Calculated properties

With HSE06 on r2SCAN geometries, we obtain for an O atom (bonded to 1 Ga and 2 Zn; 3.89 Å from the defect) at an O vacancy holding two H (charge +2; as one H on metal and a hydroxyl; the missing O was bonded to 2 In and 1 Ga; nearest metals Ga at 1.9 Å, In at 2.0 Å, In at 2.3 Å, Ga at 3.3 Å and Zn at 3.6 Å) in amorphous InGaZnO₄ generated with a cooling rate of 3 K/ps (remark: such values missed their lab check; a learned potential made the glass) a nuclear quadrupole coupling constant C_Q of ¹⁷O of 5.94 MHz.